Relaxed structures from a DFT study of these cases:
- S on Si's site with added H near the interface of HfO2/SiO2 on Si0.75Ge0.25(001) strained to Si
- S on Si's site near the interface of HfO2/SiO2 on Si0.75Ge0.25(001) strained to Si

They can include metastable forms and reference structures, such as a clean host or a free molecule. Learned potentials proposed many of the starting structures, and made any amorphous part.

A periodic cell (Ge22H5Hf33O130SSi99, charge -1), relaxed in r2SCAN:
290
Lattice="10.8885 0 0 0 10.8885 0 1.0626 -0.3853 38.1647" pbc="T T T"
O 2.829 2.785 0.034
O 8.304 8.147 0.088
Si 4.034 3.884 0.206
Si 9.465 9.288 0.189
Si 1.588 1.765 0.316
Si 1.99 7.077 0.289
Si 4.064 9.401 0.262
Si 7.198 6.997 0.392
Si 7.493 1.819 0.477
Si 9.137 3.585 0.47
Ge 2.826 0.074 1.522
Si 0.235 8.16 1.483
Si 8.505 0.066 1.62
Si 5.664 2.799 1.576
Si 3.06 5.523 1.627
Ge 5.582 8.198 1.615
Ge 8.301 5.406 1.715
Ge 0.064 2.772 1.751
Si 4.291 1.404 2.912
Si 9.804 6.808 2.944
Si 1.514 9.541 2.95
Ge 1.552 4.228 2.987
Ge 7.014 9.63 2.956
Si 6.901 4.106 3.104
Si 4.329 6.822 3.095
Si 9.759 1.308 3.156
Si 5.611 0.074 4.344
Ge 2.932 2.755 4.344
Si 2.905 8.22 4.35
Ge 8.399 8.176 4.332
Si 0.254 -0.028 4.45
Si 8.328 2.729 4.395
Si 0.195 5.528 4.418
Si 5.643 5.482 4.493
Si 6.979 1.381 5.741
Si 9.71 4.112 5.74
Si 1.565 6.869 5.741
Si 4.28 9.589 5.726
Si 1.58 1.388 5.781
Si 4.255 4.122 5.779
Si 7.033 6.843 5.795
Si 9.746 9.53 5.759
Ge 8.369 0.014 7.124
Si 2.964 0.068 7.144
Ge 5.616 2.73 7.133
Si 11.076 2.759 7.11
Si 8.401 5.487 7.146
Si 5.644 8.226 7.103
Ge 2.897 5.503 7.154
Ge 11.072 8.162 7.164
Si 9.758 1.388 8.508
Si 1.511 4.108 8.51
Ge 6.983 4.157 8.525
Si 4.325 6.871 8.499
Si 7.011 9.523 8.517
Ge 1.578 9.588 8.531
Si 4.272 1.402 8.571
Si 9.72 6.804 8.585
Si 5.684 0.009 9.863
Si 11.073 0.032 9.916
Ge 8.36 2.715 9.903
Si 2.962 2.882 9.865
Si 5.559 5.481 9.894
Si 11.095 5.457 9.942
Ge 2.958 8.182 9.949
Si 8.355 8.179 9.932
Si 1.617 1.44 11.117
Si 6.958 6.799 11.242
Si 7.058 1.263 11.287
Si 4.42 4.035 11.307
Si 9.714 4.088 11.267
Si 1.576 6.798 11.344
Si 9.729 9.529 11.334
Si 4.405 9.556 11.267
H 6.19 2.103 12.139
Ge 3.088 0.184 12.496
Ge 11.084 2.654 12.545
Si 3.052 5.472 12.597
Si 8.359 -0.035 12.748
Ge 8.277 5.4 12.652
Ge 5.697 8.166 12.734
Si 11.114 8.181 12.704
Ge 1.633 4.061 13.852
Si 1.717 9.645 13.868
Si 9.771 1.291 14.038
Si 4.255 6.845 14.146
Si 9.717 6.787 14.085
Si 4.255 1.23 14.345
S 5.213 3.167 14.312
Ge 7.075 9.522 14.301
Si 7.109 4.181 14.412
Si 10.99 5.19 15.221
Si 0.526 0.159 15.306
Si 2.542 2.467 15.314
Si 3.28 8.697 15.341
Si 8.83 2.934 15.4
Si 5.889 5.865 15.536
Si 5.115 10.282 15.499
Si 8.278 7.88 15.638
O 1.377 1.447 15.86
O 9.97 4.035 15.873
O 6.979 6.978 16.04
H 0.853 5.848 16.316
O 2.967 3.332 16.625
O 8.283 2.151 16.737
O 11.187 10.165 16.686
O 2.48 8.583 16.817
O 5.106 5.484 16.925
H 5.396 10.619 16.926
O 8.975 8.131 17.12
Si 1.297 9.323 17.663
O 6.496 3.569 18.008
Si 7.871 2.73 18.185
Si 2.582 3.393 18.177
O 10.029 5.923 18.16
O 1.068 3.993 18.341
Si 5.323 4.656 18.276
Si 9.812 7.516 18.365
O 11.257 8.241 18.44
O 9.211 3.498 18.732
O 2.69 1.916 18.806
O 3.849 4.208 18.821
Si 10.492 4.521 18.841
O 1.996 10.263 18.794
O 7.42 1.541 19.167
O 5.968 5.55 19.472
Si 2.061 0.73 19.676
O 9.007 7.74 19.796
O 11.435 1.222 20.037
O 6.64 10.083 20.15
Si 7.508 0.556 20.424
O 10.698 4.807 20.415
O 9.1 0.249 20.617
O 2.898 0.533 21.047
Si 6.367 5.172 20.988
Si 10.378 1.015 21.211
O 7.805 4.521 21.298
Si 9.181 7.982 21.389
Hf 5.978 8.793 21.462
O 5.26 4.14 21.611
O 6.351 6.65 21.686
O 7.054 1.211 21.823
O 3.228 5.746 21.829
O 10.339 8.952 21.77
Hf 9.699 4.455 22.001
O 10.03 2.408 22.051
O 4.129 8.222 22.056
O 7.83 8.56 22.209
O 2.824 3.128 22.329
O 9.305 6.579 22.258
O 1.529 7.688 22.318
Si 3.862 4.351 22.355
O 11.034 0.273 22.5
Si 2.992 7.174 22.535
O 5.377 10.263 22.739
Hf 3.124 1.017 22.945
O 11.274 4.806 23.321
Hf 0.674 9.226 23.293
Hf 7.561 6.625 23.492
O 2.567 9.942 23.462
Hf 6.558 0.838 23.699
O 4.88 1.944 23.744
O 1.574 1.8 23.904
O 3.816 4.585 24.014
O 6.449 4.995 23.984
Hf 10.417 1.529 24.113
O 8.84 4.859 24.125
O 8.393 1.976 24.166
O 3.324 7.191 24.211
O 5.859 7.602 24.213
Hf 1.824 3.815 24.34
Hf 4.422 9.178 24.285
O 11.443 7.82 24.828
Hf 10.409 6.027 24.896
O 10.61 10.592 24.894
O 8.706 7.447 24.951
Hf 5.019 5.909 25.145
O 6.201 10.133 25.055
O 3.699 0.325 25.221
Hf 7.485 3.597 25.171
O 10.979 3.058 25.421
O 1.357 5.469 25.636
O 6.563 1.66 25.707
Hf 4.521 2.187 25.877
O 2.698 2.998 26.066
O 5.568 3.998 26.093
Hf 2.138 7.305 26.171
O 3.697 8.76 26.191
O 6.678 6.26 26.485
O 3.74 6.01 26.669
O 8.58 9.761 26.685
O 9.767 5.986 26.77
Hf 6.795 -0.254 26.918
Hf 8.275 7.577 26.942
Hf 10.5 10.407 26.948
O 1.434 0.761 27.005
O 1.261 9.109 27.028
O 7.977 3.747 27.064
Hf 3 10.462 27.061
O 9.903 1.439 27.194
Hf 0.918 2.701 27.318
O 4.674 0.878 27.51
O 6.469 8.804 27.712
Hf 6.489 4.904 28.05
O 1.93 6.896 28.232
O 9.952 7.938 28.177
O 7.247 1.123 28.35
O 10.37 3.903 28.356
Hf 8.857 2.486 28.534
O 2.218 3.782 28.477
O 4.882 3.66 28.613
Hf 3.36 5.459 28.652
O 8.001 6.163 28.707
Hf 9.933 5.843 28.908
O 5.204 6.376 29.006
O 2.75 9.713 29.025
O 10.598 10.324 29.031
Hf 0.813 8.501 29.135
Hf 5.578 1.871 29.359
O 0.904 1.855 29.498
Hf 5.742 8.316 29.543
O 7.279 3.46 29.557
O 5.392 10.476 29.816
O 3.707 1.497 30.045
O 11.05 6.923 30.265
O 9.261 1.874 30.427
Hf 2.335 2.958 30.355
O 2.885 5.099 30.537
O 7.361 8.193 30.515
Hf 10.879 0.479 30.74
Hf 3.589 10.354 30.675
O 9.515 4.661 30.88
O 4.378 8.459 31.037
O 0.893 9.35 31.041
O 5.825 2.499 31.385
Hf 7.906 3.236 31.549
O 1.925 0.845 31.748
O 1.027 3.675 31.8
Si 10.55 4.493 32.102
Si 7.688 8.391 32.085
O 3.473 3.364 32.224
O 7.046 4.924 32.209
O 9.148 7.827 32.347
Hf 11.141 7.857 32.298
O 9.855 0.084 32.426
O 2.368 7.199 32.407
O 7.439 9.939 32.454
Hf 2.487 5.171 32.615
Si 4.808 2.589 32.663
O 7.775 1.69 32.767
O 11.209 5.8 32.772
O 3.186 9.825 32.846
O 6.472 7.58 32.897
O 4.241 1.099 33.019
Si 8.38 0.234 33.07
Si 2.725 0.464 33.139
O 4.698 5.931 33.084
Hf 4.028 7.938 33.113
O 9.719 3.576 33.192
Si 6.348 5.926 33.233
O 5.422 3.31 33.987
O 11.171 8.721 34.075
O 1.898 0.771 34.451
O 2.416 5.183 34.571
O 7.162 5.828 34.64
O 8.229 0.053 34.689
Si 9.948 3.425 34.861
O 3.387 7.595 34.96
O 11.479 2.877 35.176
O 3.46 2.539 35.444
O 8.753 2.497 35.385
O 9.612 4.908 35.39
O 9.233 7.464 35.366
Si 5.087 2.795 35.52
Si 10.73 8.136 35.51
O 6.162 1.557 35.649
Si 1.929 1.958 35.571
Si 8.465 6.055 35.602
Si 2.41 6.435 35.596
Si 7.774 1.229 35.703
O 11.789 6.964 35.852
O 10.798 9.214 36.747
O 5.423 3.802 36.753
O 1.836 1.273 37.029
O 2.819 5.867 37.06
O 7.853 5.983 37.098
O 8.11 0.766 37.198
H 5.776 9.582 37.213
H 10.689 3.623 37.308
O 4.014 7.916 37.942

A periodic cell (Ge22H5Hf33O130SSi99, net moment 1 μB), relaxed in r2SCAN:
290
Lattice="10.8885 0 0 0 10.8885 0 1.0626 -0.3853 38.1647" pbc="T T T"
O 2.845 2.771 0.061
O 8.316 8.136 0.112
Si 4.049 3.871 0.206
Si 9.478 9.275 0.187
Si 1.599 1.753 0.315
Si 2.004 7.063 0.281
Si 4.078 9.39 0.258
Si 7.209 6.982 0.391
Si 7.51 1.805 0.468
Si 9.152 3.574 0.467
Ge 2.837 0.059 1.519
Si 0.25 8.144 1.478
Si 8.52 0.056 1.617
Si 5.683 2.781 1.575
Si 3.074 5.512 1.622
Ge 5.594 8.185 1.615
Ge 8.311 5.39 1.716
Ge 0.073 2.758 1.751
Si 4.308 1.384 2.907
Si 9.819 6.793 2.938
Si 1.528 9.524 2.945
Ge 7.028 9.618 2.949
Ge 1.564 4.216 2.979
Si 6.917 4.086 3.105
Si 4.341 6.808 3.091
Si 9.772 1.293 3.156
Si 5.625 0.054 4.344
Ge 2.947 2.741 4.328
Si 2.916 8.202 4.347
Ge 8.414 8.162 4.321
Si 8.346 2.713 4.4
Si 0.21 5.514 4.413
Si 0.267 10.842 4.444
Si 5.654 5.464 4.483
Si 6.991 1.364 5.738
Si 9.732 4.1 5.741
Si 1.574 6.856 5.741
Si 4.291 9.565 5.726
Si 1.602 1.372 5.763
Si 4.262 4.109 5.768
Si 7.049 6.822 5.777
Si 9.757 9.514 5.752
Si 2.969 0.046 7.132
Ge 8.381 -0.005 7.119
Si 0.221 2.741 7.1
Ge 5.62 2.717 7.119
Si 8.417 5.479 7.138
Si 5.659 8.191 7.091
Ge 2.91 5.485 7.152
Ge 11.08 8.147 7.163
Si 9.793 1.368 8.481
Si 1.526 4.102 8.519
Ge 7.012 4.125 8.502
Si 4.327 6.853 8.503
Si 7.027 9.48 8.496
Ge 1.588 9.57 8.529
Si 4.297 1.365 8.55
Si 9.732 6.788 8.586
Si 5.695 -0.042 9.827
Si 11.076 0.011 9.913
Ge 8.409 2.7 9.865
Si 2.938 2.794 9.855
Si 5.646 5.503 9.879
Si 8.371 8.166 9.936
Si 11.092 5.442 9.955
Ge 2.969 8.18 9.956
Si 7.069 1.252 11.187
Si 1.593 1.407 11.154
Si 4.204 4.251 11.186
Si 9.695 4.086 11.281
Si 1.539 6.833 11.335
Si 6.984 6.811 11.284
Si 4.404 9.564 11.276
Si 9.703 9.551 11.338
H 6.147 2.158 11.901
Ge 3.076 0.173 12.531
Ge 11.062 2.651 12.555
Si 8.318 -0.004 12.742
Ge 8.272 5.397 12.704
Si 2.96 5.551 12.689
Ge 5.692 8.18 12.745
Si 11.085 8.209 12.712
S 5.195 3.175 13.751
Ge 1.581 4.063 13.881
Si 1.689 9.66 13.889
Si 9.74 1.301 14.046
Si 9.703 6.812 14.097
Si 4.245 6.897 14.181
Si 4.236 1.292 14.349
Ge 7.061 9.54 14.311
Si 7.01 4.171 14.425
Si 10.933 5.196 15.24
Si 0.501 0.179 15.326
Si 2.529 2.493 15.337
Si 8.755 2.923 15.397
Si 3.262 8.75 15.367
Si 5.113 10.34 15.499
Si 5.851 5.872 15.564
Si 8.263 7.891 15.654
O 9.867 4.062 15.839
O 1.363 1.468 15.86
O 6.97 6.968 16.027
H 0.809 5.822 16.341
O 2.986 3.354 16.631
O 8.235 2.141 16.735
O 11.172 10.184 16.698
O 2.471 8.617 16.833
O 5.071 5.493 16.945
H 5.4 10.684 16.921
O 8.957 8.135 17.128
Si 1.278 9.343 17.688
O 6.461 3.568 17.98
Si 7.84 2.732 18.193
Si 2.566 3.404 18.187
O 10.013 5.927 18.158
O 1.045 3.996 18.313
Si 5.303 4.661 18.3
Si 9.795 7.519 18.38
O 11.241 8.243 18.433
O 9.188 3.505 18.703
O 2.674 1.919 18.788
O 3.826 4.221 18.84
Si 10.472 4.522 18.846
O 1.972 10.279 18.813
O 7.388 1.553 19.177
O 5.973 5.546 19.477
Si 2.054 0.75 19.696
O 8.991 7.747 19.8
O 11.433 1.252 20.052
O 6.637 10.087 20.154
Si 7.501 0.56 20.434
O 10.689 4.795 20.412
O 9.099 0.269 20.593
Si 6.374 5.179 21.001
O 2.905 0.551 21.05
Si 10.367 1.029 21.22
O 7.811 4.519 21.291
Si 9.178 7.993 21.396
Hf 5.977 8.805 21.482
O 5.263 4.148 21.614
O 6.364 6.661 21.685
O 7.06 1.211 21.835
O 3.231 5.751 21.83
O 10.35 8.956 21.75
Hf 9.698 4.463 22.018
O 4.128 8.226 22.044
O 10.021 2.418 22.061
O 7.837 8.577 22.22
O 2.831 3.132 22.334
O 9.301 6.586 22.256
O 1.529 7.692 22.317
Si 3.865 4.359 22.362
O 11.013 0.276 22.505
Si 2.993 7.18 22.535
O 5.367 10.277 22.748
Hf 3.133 1.024 22.959
O 11.279 4.814 23.322
Hf 0.673 9.229 23.292
Hf 7.565 6.64 23.505
O 2.563 9.947 23.46
Hf 6.559 0.843 23.716
O 4.885 1.956 23.757
O 1.572 1.802 23.901
O 3.817 4.595 24.018
O 6.454 5.007 23.982
Hf 10.416 1.531 24.126
O 8.844 4.865 24.124
O 8.392 1.981 24.174
O 3.328 7.202 24.21
O 5.86 7.615 24.209
Hf 1.827 3.818 24.344
Hf 4.418 9.188 24.296
O 11.447 7.822 24.827
Hf 10.414 6.03 24.905
O 10.614 10.591 24.899
O 8.715 7.454 24.958
Hf 5.022 5.918 25.146
O 6.202 10.137 25.062
O 3.7 0.329 25.221
Hf 7.485 3.603 25.175
O 10.982 3.065 25.424
O 1.363 5.472 25.64
O 6.565 1.664 25.718
Hf 4.526 2.193 25.89
O 2.7 3 26.066
O 5.57 4.005 26.09
Hf 2.14 7.309 26.175
O 3.699 8.764 26.198
O 6.685 6.261 26.483
O 3.744 6.016 26.671
O 8.582 9.763 26.691
O 9.771 5.986 26.776
Hf 6.795 -0.257 26.928
O 1.436 0.765 27.007
Hf 8.278 7.58 26.951
O 1.262 9.109 27.031
Hf 10.502 10.409 26.953
O 7.98 3.749 27.067
Hf 3 10.465 27.068
O 9.906 1.442 27.193
Hf 0.92 2.704 27.322
O 4.676 0.875 27.515
O 6.477 8.798 27.717
Hf 6.492 4.905 28.052
O 1.931 6.896 28.235
O 9.954 7.937 28.184
O 7.252 1.121 28.356
O 10.373 3.903 28.362
Hf 8.86 2.485 28.537
O 2.223 3.781 28.48
O 4.888 3.651 28.605
Hf 3.36 5.46 28.652
O 8.003 6.163 28.71
Hf 9.935 5.843 28.914
O 5.207 6.371 29.008
O 2.75 9.712 29.028
O 10.601 10.324 29.035
Hf 0.816 8.501 29.138
Hf 5.582 1.87 29.362
O 0.909 1.855 29.502
Hf 5.749 8.31 29.548
O 7.281 3.459 29.56
O 5.396 10.467 29.814
O 3.714 1.493 30.052
O 11.053 6.923 30.272
O 9.263 1.873 30.431
Hf 2.341 2.955 30.357
O 2.894 5.096 30.539
O 7.367 8.186 30.522
Hf 10.883 0.479 30.743
Hf 3.594 10.349 30.676
O 9.518 4.658 30.888
O 4.383 8.453 31.042
O 0.899 9.349 31.045
O 5.832 2.494 31.39
Hf 7.911 3.232 31.55
O 1.93 0.843 31.754
O 1.035 3.675 31.803
Si 10.556 4.491 32.106
Si 7.692 8.39 32.091
O 3.48 3.362 32.228
O 7.054 4.92 32.218
Hf 11.145 7.854 32.296
O 9.861 0.081 32.43
O 2.373 7.197 32.412
O 9.152 7.829 32.36
O 7.441 9.939 32.456
Hf 2.493 5.169 32.613
Si 4.814 2.585 32.665
O 7.783 1.691 32.779
O 11.214 5.798 32.778
O 6.478 7.579 32.906
O 3.194 9.822 32.851
O 4.247 1.099 33.032
Si 8.386 0.232 33.069
Si 2.732 0.46 33.142
O 4.704 5.928 33.091
Hf 4.035 7.935 33.113
O 9.731 3.571 33.2
Si 6.354 5.925 33.237
O 5.429 3.306 33.992
O 11.184 8.711 34.082
O 1.908 0.766 34.458
O 2.419 5.173 34.573
O 7.168 5.824 34.647
O 8.239 0.045 34.691
Si 9.958 3.419 34.862
O 3.395 7.589 34.967
O 11.487 2.871 35.193
O 8.767 2.49 35.4
O 9.621 4.899 35.402
O 9.243 7.456 35.383
O 3.47 2.534 35.465
Si 5.097 2.787 35.52
Si 10.742 8.125 35.511
Si 1.938 1.953 35.573
Si 8.473 6.047 35.602
Si 2.419 6.426 35.592
Si 7.785 1.222 35.7
O 6.173 1.552 35.659
O 11.8 6.958 35.873
O 5.434 3.791 36.762
O 10.805 9.205 36.754
O 1.846 1.266 37.036
O 2.833 5.853 37.059
O 7.863 5.971 37.104
O 8.118 0.752 37.199
H 5.796 9.574 37.216
H 10.718 3.628 37.317
O 4.027 7.906 37.948

A periodic cell (Ge22H5Hf33O130SSi99, charge +1), relaxed in r2SCAN:
290
Lattice="10.8885 0 0 0 10.8885 0 1.0626 -0.3853 38.1647" pbc="T T T"
O 2.861 2.751 0.095
O 8.329 8.12 0.145
Si 4.066 3.85 0.216
Si 9.493 9.257 0.196
Si 1.608 1.737 0.319
Si 2.016 7.043 0.28
Si 4.091 9.374 0.265
Si 7.221 6.965 0.397
Si 7.524 1.786 0.468
Si 9.164 3.557 0.472
Ge 2.846 0.041 1.525
Si 0.264 8.122 1.488
Si 8.534 0.04 1.625
Si 5.701 2.753 1.592
Si 3.087 5.495 1.628
Ge 5.604 8.166 1.622
Ge 8.32 5.369 1.723
Ge 0.082 2.739 1.759
Si 4.321 1.353 2.918
Si 9.83 6.769 2.944
Ge 1.575 4.197 2.982
Si 1.543 9.503 2.954
Ge 7.04 9.599 2.954
Si 6.939 4.062 3.12
Si 4.353 6.79 3.099
Si 9.786 1.275 3.166
Ge 2.96 2.72 4.327
Ge 8.423 8.139 4.324
Si 5.634 0.019 4.363
Si 8.371 2.693 4.422
Si 0.221 5.49 4.424
Si 2.93 8.182 4.36
Si 5.667 5.441 4.487
Si 0.283 10.823 4.45
Si 6.995 1.347 5.74
Si 1.583 6.837 5.746
Si 9.766 9.495 5.748
Si 1.626 1.351 5.768
Si 4.271 4.087 5.769
Si 9.765 4.076 5.775
Si 7.063 6.79 5.783
Si 4.308 9.521 5.76
Si 2.987 0.03 7.145
Ge 8.383 -0.023 7.106
Si 0.272 2.715 7.135
Ge 5.624 2.701 7.125
Si 5.675 8.126 7.129
Ge 2.92 5.462 7.155
Si 8.425 5.454 7.152
Ge 11.086 8.13 7.16
Si 9.8 1.344 8.463
Ge 7.016 4.095 8.519
Si 7.041 9.456 8.485
Ge 1.595 9.553 8.52
Si 4.319 1.351 8.57
Si 1.577 4.097 8.568
Si 4.321 6.785 8.555
Si 9.741 6.771 8.583
Si 5.712 -0.074 9.818
Si 11.064 -0.014 9.889
Ge 8.432 2.676 9.856
Si 2.986 2.763 9.935
Si 8.386 8.159 9.924
Si 5.67 5.439 9.966
Si 11.093 5.43 9.959
Ge 2.971 8.169 9.954
Si 1.54 1.4 11.138
Si 7.122 1.19 11.161
Si 9.685 4.083 11.278
Si 1.518 6.847 11.319
Si 6.986 6.845 11.287
Si 9.714 9.533 11.329
Si 4.401 9.557 11.267
Si 4.207 4.242 11.392
H 6.201 2.082 11.879
Ge 2.999 0.136 12.473
Ge 11.039 2.654 12.561
Si 8.344 -0.041 12.741
Ge 8.291 5.45 12.678
Si 11.083 8.208 12.706
Si 2.89 5.623 12.758
Ge 5.684 8.201 12.756
S 5.08 3.291 13.413
Ge 1.507 4.099 13.9
Si 1.648 9.67 13.89
Si 9.714 1.308 14.048
Si 9.686 6.859 14.091
Si 4.147 1.344 14.194
Si 4.215 6.974 14.208
Si 6.927 4.23 14.294
Ge 7.048 9.559 14.322
Si 10.834 5.209 15.242
Si 0.477 0.198 15.332
Si 2.508 2.542 15.318
Si 8.633 2.916 15.336
Si 3.252 8.844 15.376
Si 5.104 10.467 15.429
Si 5.795 5.885 15.555
Si 8.24 7.899 15.664
O 1.398 1.459 15.828
O 9.697 4.106 15.753
O 6.985 6.91 15.987
H 0.711 5.785 16.363
O 3.007 3.351 16.621
O 8.123 2.158 16.68
O 11.15 10.21 16.7
H 5.369 0.016 16.828
O 2.477 8.693 16.835
O 5.043 5.499 16.937
O 8.932 8.13 17.128
Si 1.258 9.373 17.702
O 6.429 3.586 17.977
Si 7.801 2.736 18.173
Si 2.55 3.41 18.179
O 9.99 5.923 18.157
O 1.022 3.994 18.258
Si 5.278 4.68 18.312
Si 9.781 7.515 18.386
O 11.232 8.236 18.394
O 9.177 3.489 18.629
O 2.656 1.924 18.772
O 3.795 4.243 18.831
Si 10.452 4.508 18.832
O 1.931 10.3 18.833
O 7.366 1.553 19.155
O 5.951 5.571 19.473
Si 2.039 0.775 19.715
O 8.986 7.761 19.796
O 11.426 1.292 20.067
O 6.632 10.092 20.147
Si 7.491 0.569 20.428
O 10.677 4.754 20.393
O 9.094 0.293 20.571
Si 6.376 5.195 20.998
O 2.905 0.569 21.052
Si 10.352 1.047 21.228
O 7.814 4.525 21.251
Si 9.178 8.006 21.398
Hf 5.976 8.819 21.492
O 5.266 4.162 21.606
O 6.376 6.675 21.68
O 10.36 8.962 21.732
O 7.054 1.221 21.827
O 3.233 5.759 21.825
Hf 9.692 4.471 22.025
O 4.128 8.232 22.027
O 10.004 2.431 22.07
O 9.296 6.593 22.242
O 7.843 8.596 22.223
O 2.839 3.14 22.332
O 1.53 7.699 22.312
Si 3.869 4.369 22.362
O 10.991 0.282 22.506
Si 2.995 7.189 22.53
O 5.359 10.293 22.749
Hf 3.138 1.034 22.97
O 11.28 4.823 23.313
Hf 0.673 9.235 23.29
Hf 7.567 6.656 23.512
O 2.561 9.956 23.455
Hf 6.56 0.854 23.719
O 4.888 1.969 23.762
O 1.568 1.81 23.893
O 3.82 4.608 24.016
O 6.457 5.021 23.976
Hf 10.414 1.536 24.137
O 8.846 4.873 24.115
O 8.39 1.987 24.175
O 3.333 7.215 24.205
O 5.862 7.63 24.202
Hf 1.829 3.827 24.341
Hf 4.415 9.201 24.301
O 11.45 7.827 24.823
Hf 10.418 6.034 24.908
O 10.622 10.595 24.901
O 8.724 7.461 24.959
Hf 5.024 5.928 25.145
O 6.204 10.148 25.061
O 3.699 0.336 25.218
Hf 7.484 3.612 25.177
O 10.984 3.077 25.422
O 1.368 5.479 25.635
O 6.567 1.672 25.72
Hf 4.529 2.201 25.9
O 2.701 3.007 26.061
O 5.572 4.014 26.083
Hf 2.142 7.316 26.175
O 3.702 8.771 26.198
O 6.691 6.265 26.479
O 3.747 6.024 26.669
O 8.586 9.766 26.691
O 9.776 5.989 26.777
Hf 6.799 -0.256 26.93
O 1.44 0.771 27.01
Hf 8.284 7.584 26.955
O 1.265 9.113 27.033
Hf 10.505 10.414 26.956
O 7.983 3.752 27.066
Hf 3.002 10.47 27.072
O 9.91 1.448 27.188
Hf 0.924 2.71 27.321
O 4.679 0.874 27.516
O 6.484 8.798 27.718
Hf 6.496 4.908 28.051
O 1.931 6.896 28.234
O 9.958 7.938 28.189
O 7.256 1.122 28.357
O 10.376 3.906 28.365
Hf 8.863 2.487 28.537
O 2.23 3.781 28.48
O 4.894 3.646 28.597
Hf 3.362 5.464 28.65
O 8.007 6.165 28.711
Hf 9.939 5.845 28.917
O 5.21 6.371 29.007
O 2.754 9.712 29.029
O 10.606 10.327 29.037
Hf 0.819 8.503 29.14
Hf 5.589 1.87 29.364
O 0.914 1.858 29.506
O 7.286 3.462 29.562
Hf 5.757 8.309 29.551
O 5.4 10.463 29.813
O 3.721 1.492 30.057
O 11.057 6.926 30.278
O 9.266 1.872 30.433
Hf 2.349 2.955 30.358
O 2.901 5.098 30.539
O 7.374 8.183 30.528
Hf 10.89 0.48 30.745
Hf 3.6 10.346 30.677
O 9.525 4.656 30.897
O 4.391 8.451 31.047
O 0.906 9.35 31.048
O 5.842 2.491 31.396
Hf 7.918 3.23 31.551
O 1.938 0.844 31.76
O 1.045 3.677 31.807
Si 10.566 4.491 32.112
Si 7.699 8.392 32.096
O 3.491 3.365 32.231
O 7.065 4.917 32.229
Hf 11.151 7.854 32.296
O 9.87 0.08 32.434
O 2.381 7.198 32.418
O 9.16 7.834 32.372
O 7.446 9.942 32.458
Hf 2.502 5.17 32.61
Si 4.823 2.586 32.669
O 7.794 1.695 32.792
O 11.222 5.799 32.783
O 6.487 7.579 32.915
O 3.204 9.822 32.857
O 4.255 1.103 33.046
Si 8.395 0.232 33.07
Si 2.741 0.46 33.145
O 4.713 5.927 33.097
Hf 4.044 7.936 33.114
O 9.748 3.567 33.211
Si 6.363 5.925 33.242
O 5.436 3.304 34.002
O 11.198 8.701 34.093
O 1.92 0.764 34.466
O 2.426 5.165 34.576
O 8.252 0.038 34.695
O 7.176 5.823 34.657
Si 9.971 3.413 34.868
O 3.406 7.583 34.977
O 11.5 2.868 35.214
O 8.786 2.482 35.419
O 9.63 4.89 35.418
O 9.255 7.449 35.404
O 3.483 2.527 35.491
Si 5.111 2.779 35.524
Si 10.756 8.113 35.517
Si 1.95 1.948 35.579
Si 8.483 6.039 35.605
Si 2.431 6.418 35.591
Si 7.8 1.214 35.701
O 6.188 1.546 35.67
O 11.815 6.95 35.894
O 5.449 3.773 36.781
O 10.816 9.191 36.77
O 1.858 1.257 37.047
O 2.849 5.837 37.061
O 7.873 5.96 37.114
O 8.126 0.738 37.206
H 5.814 9.56 37.228
H 10.74 3.622 37.331
O 4.038 7.891 37.965
